r2SCAN+rVV10 gives the tetragonal CrNi5Zn4 (110) surface in P4/mmm (5.5 Å slab) a net magnetic moment of 0.38 μB per atom. rVV10 gives monoclinic AlBiSe in P21/m a shear modulus (Hill average) of 10.80 GPa, a Young's modulus (Hill average) of 27.51 GPa and a Poisson's ratio (Hill average) of 0.274. PBEsol gives monoclinic As3Ga2In3PSb in Cm a formation energy of -0.15 eV per atom. LDA gives In substituting for Ge (site 1 of 3) in La2Ni3AlGe4 in C222 (1 in 12) a density of states within about 0.4 eV of the Fermi level of 0.440 states/eV per atom. HSE06 predicts that a Hf atom occupying a Zr lattice site in tetragonal Fe2InZr2 in P4/mbm (1-in-12 replacement) (remark: doubtful: the cells may be in different spin or electronic states, so their differences needn't come from the stated change) has a density of states within about 0.4 eV of the Fermi level of 0.457 states/eV per atom, a spin polarisation near the Fermi level of -0.34 %, a net spin moment of the cell of 27.6 μB and a largest spin moment on one atom of 3.060 μB. PBEsol predicts that the orthorhombic GaInSSe (100) surface in Pmn21 (7.8 Å slab) has a surface energy of 0.43 J/m². PBEsol+DMFT predicts that tetragonal Ni7Pd in P4/mmm has a largest lasting moment of a d shell in the paramagnet of 0.397 μB and a largest instantaneous moment of a d shell of 1.047 μB. vdW-DF-cx gives Fe substituting for Ir in SrCa2LaIr in P2/m (1 in 6) a density of states within about 0.4 eV of the Fermi level of 0.798 states/eV per atom, a spin polarisation near the Fermi level of -12.01 % and a largest spin moment on one atom of 2.243 μB. HSE06 gives a Ga atom occupying a Pt lattice site in hexagonal Cu3Pt in P63/mmc (25% Ga doping) a density of states within about 0.4 eV of the Fermi level of 0.243 states/eV per atom. r2SCAN predicts that the (11-20) surface of RbAlSbH in R3m (8.7 Å film) has an ionization potential of 3.83 eV. r2SCAN+SOC gives the Heusler AlPd2Ti (110) surface in Fm-3m (10.9 Å slab) a work function of 4.29 eV. r2SCAN+D3(BJ)-ATM predicts that the monoclinic HgIn4Te3 (010) surface in P2/c (8.7 Å slab) has a work function of 4.71 eV.